DFT results

PET-MAD-S 1.6 (machine-learned potential) run on Mg4Cd4S4TeSe3 (I4/mmm) (remark: doubtful: the cell and its end members may not have kept one structure) finished: formation energy referenced to the P4/mmm phases of MgCdSSe and MgCdSTe = 7.583 meV atom⁻¹